Calculated properties

We ran a learned potential, on a structure that the potential relaxed and DFT didn't on rhombohedral Mg<sub>3</sub>In<sub>6</sub>Sn<sub>2</sub>O<sub>16</sub> (R-3m, #166) and found that its MLIP-relaxed volume (no DFT relaxation) is 13.06 Å3/atom, its ΔE<sub>f</sub> with both energy and relaxation from an ML potential instead of DFT is -2.044 eV/atom and its MLIP energy above competing phases (MLIP-relaxed structure, no DFT relaxation) is 163 meV atom⁻¹.